GaAg$_2$Sr in Pnma | r2SCAN | volume-specific absorption cross-section σ$_{abs}$/V of a small sphere in H₂O (400–700 nm): 18 μm²/μm³ | volume-specific absorption cross-section σ$_{abs}$/V of a small sphere in H₂O (700–1350 nm): 4.8 μm²/μm³